{"compound": "Fe4RhCo3", "space_group": "P4/mmm, no. 123", "method": "r²SCAN", "electronic density of states near the Fermi level (within about 0.2 eV) [states/eV per atom]": 0.512, "spin polarisation near the Fermi level [%]": -49.42, "largest single-site spin moment (m_max) [μ_B]": 3.093}
{"compound": "CuIn4AuSn4", "space_group": "C2, no. 5", "system": "+0.75% biaxial strain in the (001) plane", "method": "SCAN", "remark": "doubtful: the k-mesh, or the interpolation on it, may be too coarse", "electronic density of states near the Fermi level (within about 0.2 eV) [states/eV per atom]": 0.355}
{"compound": "Zn3PBi", "space_group": "Pmm2, no. 25", "system": "+2.4% biaxial strain in the (001) plane, other dimensions held", "method": "GGA-PBE", "electronic density of states near the Fermi level (within about 0.2 eV) [states/eV per atom]": 0.254, "⟨σ_∥⟩ (tension positive) [GPa]": 2.226}
{"compound": "PtMoCSn", "space_group": "P3m1, no. 156", "system": "at 12 GPa", "method": "RPBE", "electronic density of states near the Fermi level (within about 0.2 eV) [states/eV per atom]": 0.650}
{"compound": "AgAuCuSn", "space_group": "P3m1, no. 156", "method": "AM05", "electronic density of states near the Fermi level (within about 0.2 eV) [states/eV per atom]": 0.342}
{"compound": "PdNiGe", "space_group": "P4/nmm, no. 129", "method": "GGA-PBE", "electronic density of states near the Fermi level (within about 0.2 eV) [states/eV per atom]": 0.164}
{"compound": "PdNiGeSi", "space_group": "Pm, no. 6", "method": "GGA-PBE", "electronic density of states near the Fermi level (within about 0.2 eV) [states/eV per atom]": 0.258}
{"compound": "SnMoSe4", "space_group": "P2/m, no. 10", "system": "on the lattice of SnMoS4", "method": "DFT-LDA", "electronic density of states near the Fermi level (within about 0.2 eV) [states/eV per atom]": 0.502}
{"compound": "TiZrTe4", "space_group": "P2/m, no. 10", "system": "+2.4% uniaxial strain along [010]", "method": "DFT-LDA", "electronic density of states near the Fermi level (within about 0.2 eV) [states/eV per atom]": 0.381}
{"compound": "SnS2", "system": "sheet, on the lattice of WS2", "method": "WC", "electronic density of states near the Fermi level (within about 0.2 eV) [states/eV per atom]": 0.545}
{"compound": "HfNbO4", "space_group": "P-4m2", "method": "BLYP", "electronic density of states near the Fermi level (within about 0.2 eV) [states/eV per atom]": 0.691}
{"compound": "InBSb2", "space_group": "R3m, no. 160", "method": "GGA-PBEsol", "electronic density of states near the Fermi level (within about 0.2 eV) [states/eV per atom]": 0.175, "average electron speed at the Fermi level [10⁵ m/s]": 4.138}